compound	symmetry	case	functional	surface energy [J/m²]
(010) orthorhombic Hg3 S1 Te2 surface	Imm2	13.4-Å-thick slab	GGA-PBEsol	0.16
(001) orthorhombic Ti-Co-Ni compound Ti5Co6Ni surface	Immm	11.8-Å-thick slab	EAM (force field)	1.74